Task: estimate the rev-vdW-DF2 result for HF adsorbed on bare TiN(111), ending in Ti (coverage 1.08 per nm², reacted: split into F (on Ti) and H (on Ti), 1 F-H bond opened) (remark: the same calculation in r2SCAN+rVV10 missed its lab check; other products may be lower).
Answer: reactive adsorption energy relative to the gas-phase molecule (negative = exothermic) -4.01 eV

Task: estimate the rev-vdW-DF2//r2SCAN+rVV10 result for MoO2Cl2 adsorbed on H-terminated Si(111), with one H on each top Si atom (coverage 0.87 per nm², reacted: split into MoOCl2 (on H and Si) and O (on Si), 1 Mo-O bond opened) (remark: not checked against measurements; other products may be lower).
Answer: reactive adsorption energy relative to the gas-phase molecule (negative = exothermic) -0.18 eV

Q: What does vdW-DF2 give for GaMe3 adsorbed on bare Ta(110) (coverage 0.81 per nm², reacted: split into GaCH3 (on Ta) and 2 × CH3 (on Ta), 2 Ga-C bonds opened) (remark: the same calculation in r2SCAN+rVV10 missed its lab check; other products may be lower)?
A: The reactive adsorption energy relative to the gas-phase molecule (negative = exothermic) is -2.17 eV.

Q: What does RPBE-D3//r2SCAN+rVV10 give for BuPO3H2 adsorbed on hydroxylated monoclinic HfO2(-111), with 2.3 terminal OH and 2.3 bridging OH per nm² (coverage 0.76 per nm², reacted: split into C4H10PO3 (on Hf) and H (on O), 1 O-H bond opened) (remark: not checked against measurements; other products may be lower)?
A: The reactive adsorption energy relative to the gas-phase molecule (negative = exothermic) is -3.00 eV.

Q: What does r2SCAN+rVV10 give for CF(ads) on β-Si3N4(0001), surface termination 6.0 NH2/nm² + 6.0 NH/nm² (coverage 0.67 per nm², reacted: CH2NF (with NH2 from the surface, on Si)) (remark: not checked against measurements; other products may be lower)?
A: The reactive adsorption energy relative to the gas-phase molecule (negative = exothermic) is -2.57 eV.

Q: What does RPBE-D3//r2SCAN+rVV10 give for F2 on amorphous SiO2 with 4.1 Si-CH3 groups/nm² (coverage 0.69 per nm², reacted: split into F (on Si) and CH3F (with CH3 from the surface, unbound), 1 F-F bond opened) (remark: not checked against measurements; one small patch, and a learned potential made the glass; other products may be lower)?
A: The reactive adsorption energy relative to the gas-phase molecule (negative = exothermic) is -6.00 eV.

Task: estimate the r2SCAN+rVV10 result for SiMe3(OMe) adsorbed on bare cubic TaN(100), distorted (coverage 0.65 per nm², reacted: split into SiC3H9 (on N) and CH3O (on Ta), 1 Si-O bond opened) (remark: this method missed its lab check; the thin slab distorts; the surface is metastable, as it has a lower form; other products may be lower).
Answer: reactive adsorption energy relative to the gas-phase molecule (negative = exothermic) -1.75 eV

Q: What does rev-vdW-DF2//r2SCAN+rVV10 give for AlMe2Cl adsorbed on InP(100)-(2×2), ending in P dimers with one H each (coverage 0.72 per nm², reacted: split into AlCH3Cl (on P) and CH3 (on P), 1 Al-C bond opened) (remark: not checked against measurements; counts from the monomer, though the vapour can be largely dimers; other products may be lower)?
A: The reactive adsorption energy relative to the gas-phase molecule (negative = exothermic) is -1.92 eV.